{"compound": "Ca₂Y₃Co₅C₅", "space_group": "P4₂/mmc, tetragonal", "method": "DFT (r2SCAN)", "volume per atom [Å³ per atom]": 16}
{"compound": "RuTeS", "space_group": "P2₁/c, monoclinic", "method": "r2SCAN+rVV10", "volume per atom [Å³ per atom]": 19}